formula  system  functional  remark  C_Q(¹⁷O) [MHz]
low-density amorphous structure of InGaZnO4 at 4.75 grams per cubic centimetre  O atom (bonded to 2 Ga and 1 Zn; 2.50 Å from the defect) at interstitial H (charge -1; as a hydroxyl; nearest metals Zn at 2.5 Å, In at 2.8 Å, Ga at 2.9 Å, In at 2.9 Å and Ga at 3.5 Å)  LAK on r2SCAN geometries  such values missed their lab check; a learned potential made the glass; it may ionize in a larger cell; metals trap two of the electrons, and in HSE06 such forms are almost never as stable as charge +1; includes a lasting rearrangement of the glass  3.12